initially bare monoclinic HfO2(-111), then modified (added HCl: 10.7 per nm²), recoil ejection of HCl from the surface, kick along the outward normal to the group HCl as a whole, which has no covalent bonds to the surface and whose Cl lies 2.95 Å below the highest atom, 1.31 nm² cell at 0 K, one trajectory after a recoil of 0.4301 eV; r2SCAN molecular dynamics (remark: may be off, as the trajectory didn't conserve energy well); force pulling the HCl back (at 292.3 fs) 0.05 eV/Å; force pulling the HCl back (at 347.8 fs) 0.04 eV/Å; force pulling the HCl back (at 406.3 fs) 0.03 eV/Å